## SrMg2SnSi in I4mm
r²SCAN results
a-axis lattice constant: 4.632 Å
lattice constant c: 11.79 Å
theoretical density: 3.716 g/cm^3
mean distance to the closest neighbouring atom: 2.875 Å
minimum nearest-neighbour distance: 2.681 Å

## ZrNbSn2S8 in Pm, Ga substituting for Sn (site 2 of 2), 1 in 8
rev-vdW-DF2 results
remark: doubtful: it includes the strain energy of another functional's geometry
substitutional energy: -0.58 eV

## AlHf2Mn8Nb in P3m1
PBEsol+DMFT results
maximum PM-phase persistent d-shell moment: 0.968 μ_B
maximum instantaneous local moment of a d shell: 2.259 μ_B

## Ti3AlC in R-3m, Ni substituting for Al, 1 in 7
PET-OMat-S (machine-learned potential) results
substitutional energy: 0.97 eV

## LaPd6In in P4/mmm, Sn substituting for In, 1 in 4
optB86b-vdW results
remark: doubtful: it includes the strain energy of another functional's geometry
substitutional energy: -0.35 eV

## Ag5InSr in I-4m2, (100) slab, 7.2 Å thin film
BEEF-vdW results
N(E) within ~0.2 eV of E_F: 0.367 states/eV per atom

## La2O6PtZn in R-3
GGA-PBEsol results
Debye temperature from elastic wave velocities: 356.7 K

## CSi2 in P2/m
HSE results
theoretical bandgap energy: 0.00 eV

## Pd2PtGe2 in Cmc21, (100) surface, 5.7 Å film
GGA-PBEsol results
surface energy: 1.32 J m-2

## Na3NbSe4 in I-43m, (001) surface, 14.7 Å film
AM05 results
electron affinity χ: 4.23 eV

## Ba2LaO3 in Immm, (010) slab, 10.6 Å thin film
HSE results
remark: doubtful: it includes the strain energy of another functional's geometry
surface energy: 0.31 J m-2

## A15 Mo3Si in Pm-3n
rMS-RPBEl results
N(E) within ~0.4 eV of E_F: 0.476 states/eV per atom

## BaLaO5Ti2 in P4/mmm, K_Ba defect, sublattice concentration 1/4
GGA-PBEsol results
N(E) within ~0.4 eV of E_F: 0.361 states/eV per atom

## InLa2Zn2 in P4/mbm, (100) slab, 7.2 Å thin film
HSE results
N(E) within ~0.2 eV of E_F: 0.755 states/eV per atom

## InSc2Se in R-3m, (11-20) slab, 5.4 Å thin film
r²SCAN results
mean distance to the closest neighbouring atom: 2.727 Å
extent of the slab's atomic coordinates along the surface normal: 4.241 Å
minimum nearest-neighbour distance: 2.602 Å

## Sc2CuSe4 in I41/amd, Cl substituting for Se, 1 in 16
HSE results
substitutional energy: -1.80 eV